Calculated properties

| compound | symmetry | system | method | remark | substitutional energy [eV] |
|---|---|---|---|---|---|
| TiO2 | P3121 | F substituting for O, 1 in 18 | SevenNet-0 (machine-learned potential) | - | 0.24 |
| La3 Sn4 | P21/m, #11 | Ge-for-Sn substitution (next to 7 La and 2 Sn), 1 in 16 | r2SCAN+rVV10 | doubtful: it includes the strain energy of another functional's geometry | 0.07 |
| sulfur | P3121, #152 | substitutional Sb, 1 in 27 | vdW-DF-cx | doubtful: it includes the strain energy of another functional's geometry | 0.73 |
| MgRh6As4 | P-6m2 | Pt substituting for Rh (4-fold site), 1 in 18 | DFT-r2SCAN | - | 0.39 |
| beta-GaSe | P63/mmc | Si substituting for Ga, under -0.8% of biaxial strain in the (0001) plane, 1 in 16 | MACE-MPA-0+D3(BJ) (machine-learned potential) | - | 0.74 |
| NbCrN | P4/nmm | Ti substituting for Cr, 1 in 8 | DFT-PBEsol | doubtful: it includes the strain energy of another functional's geometry | -0.63 |
| CsCl-type LaZn | - | Al-for-Zn substitution, 1 in 16 | PET-OMAD-S (machine-learned potential) | - | -0.08 |
| Mo2SeTe3 | P3m1 | Bi substituting for Te (site 3 of 3), 1 in 12 | PET-OMat-S (machine-learned potential) | doubtful: it includes the strain energy of another functional's geometry | 1.16 |
| N3 Sc2 Y1 | I4/mmm, #139 | O-for-N substitution (next to 5 Sc and 1 Y), 1 in 15 | DFT-PBEsol | - | -3.18 |
| TaNbVN3 | R3 | Bi substituting for Ta, 1 in 4 | DFT-PBE | - | 6.97 |
| Ge4 Si1 Sn3 | P3m1, #156 | Sb-for-Si substitution, 1 in 4 | PET-OMat-S (machine-learned potential) | - | -0.14 |
| Ca1 Lu2 S4 | I41/amd, #141 | Zn-for-Ca substitution, 1 in 4 | PET-OMat-S+D3(BJ) (machine-learned potential) | - | 2.82 |
| As1 Ga4 N3 | P-43m, #215 | Ge-for-Ga substitution, 1 in 16 | DFT-PBEsol | - | 0.46 |
| Sc3GaAl2N6 | P1 | In substituting for Al (site 1 of 2), 1 in 4 | DFT-PBEsol | - | 2.81 |
| S1 Se1 Zn2 | P63mc, #186 | Ga-for-Zn substitution (next to 1 S and 3 Se), 1 in 16 | PET-OMat-S (machine-learned potential) | - | 0.91 |
| Al2 Cu3 Ni3 | P-4m2, #115 | Pd-for-Ni substitution (site 2 of 3), 1 in 12 | DFT-r2SCAN | - | -0.25 |
| Li3Bi | P63/mmc | Sb substituting for Bi, 1 in 6 | revPBE+D3(BJ) | doubtful: it includes the strain energy of another functional's geometry | -0.41 |
| Al1 In3 N1 Sb3 | R3m, #160 | Se-for-N substitution, under +1.2% of biaxial strain in the (0001) plane (on the ordered crystal's own axes), 1 in 4 | RPBE | doubtful: it includes the strain energy of another functional's geometry | -1.88 |
| Al1 Ga1 | Pm, #6 | Ge-for-Al substitution (next to 8 Al and 4 Ga), 1 in 16 | DFT-r2SCAN | - | 0.53 |
| Sr2ZrTiO6 | I4/m | La substituting for Sr, 1 in 6 | DFT-r2SCAN | - | -0.32 |
| C1 Ge2 Si3 | Cm, #8 | Al-for-Si substitution (site 2 of 6), 1 in 18 | r2SCAN+D3(BJ)-ATM | - | -0.20 |
| Mo2WS5Se | P3m1 | Al substituting for W, 1 in 4 | PET-OMat-S (machine-learned potential) | doubtful: it includes the strain energy of another functional's geometry | 2.33 |
| AgCuAl6 | Pmmm | Ni substituting for Cu, 1 in 4 | SCAN | doubtful: it includes the strain energy of another functional's geometry | -0.63 |
| Au1 Li1 S1 | Fddd, #70 | Cd-for-Li substitution, 1 in 8 | DFT-r2SCAN | - | 2.79 |
| 3C-silicon carbide | F-43m, #216 | P-for-Si substitution, 1 in 16 | PET-OMAD-S (machine-learned potential) | - | 0.60 |
| Mg1 O2 Zn1 | P3m1, #156 | In-for-Mg substitution, under -1.5% of biaxial strain in the (0001) plane, 1 in 9 | DFT-r2SCAN | doubtful: it includes the strain energy of another functional's geometry | 4.09 |
| Br6 Mg2 V1 | P-31m, #162 | Cd-for-Mg substitution, 1 in 6 | DFT-PBEsol | - | 2.00 |
| Hf2 S5 Se3 Sn2 | P1, #1 | P-for-S substitution (site 1 of 5), 1 in 10 | DFT-PBE | doubtful: it includes the strain energy of another functional's geometry | 2.48 |
| Al1 Ga1 N2 | P3m1, #156 | In-for-Ga substitution (site 1 of 2), 1 in 8 | DFT (LDA) | doubtful: it includes the strain energy of another functional's geometry | 1.91 |
| C5 Mo2 Nb1 W2 | P3m1, #156 | Fe-for-W substitution (site 2 of 2), 1 in 8 | DFT-r2SCAN | - | 2.14 |
| Hf1 O8 Ti2 W1 | Cmm2, #35 | Bi-for-Ti substitution (site 2 of 2), 1 in 4 | RPBE | doubtful: it includes the strain energy of another functional's geometry | 5.00 |
| As2 S3 Y4 | P-6m2, #187 | Zr-for-Y substitution (6-fold site), 1 in 12 | DFT-PBEsol | - | 1.19 |